Computed values

With HSE06-D3(BJ)//r2SCAN+rVV10 with a CCSD(T) cluster correction, we obtain for the etch step (*Si)(*SiH)2Si(CH3) + HF(g) → (*Si)(*SiH)SiF(CH3) + *SiH2 (HF breaking the Si-Si chain bond) on (110) surface of silicon with every outermost atom terminated by a single hydrogen atom (supercell cross-section 1.25 nm²) (remark: r2SCAN+rVV10 missed its lab check on barriers) an activation barrier (from the adsorbed state) of 2.38 eV, a transition-state energy (relative to the separated reactants) of 2.25 eV and a reverse barrier of 1.98 eV.
Calculations on the reaction Ge-O-H* + SiCl4 → Ge-O-SiCl3* + HCl (next cycle's ligand exchange; following O-H* + GeCl4 → O-GeCl3* + HCl and then O-GeCl3* + H2O → O-GeCl2(OH)* + HCl and then O-GeCl2(OH)* + H2O → O-GeCl(OH)2* + HCl and then O-GeCl(OH)2* + H2O → O-Ge(OH)3* + HCl; the grafted Ge is bonded to one O of the surface) on (101) face of α-cristobalite (SiO2) bearing 4.9 single silanols (≡Si–OH) per square nanometre (slab area 1.63 nm² per cell) with rev-vdW-DF2//r2SCAN+rVV10 (remark: r2SCAN+rVV10 missed its lab check on barriers; a lower path may exist) yield an activation barrier (from the adsorbed state) of 0.80 eV, a transition-state energy (relative to the separated reactants) of 0.38 eV, a reverse barrier (from the adsorbed products) of 1.02 eV and an overall barrier (largest rise from any state to a later one, desorption included) of 0.80 eV.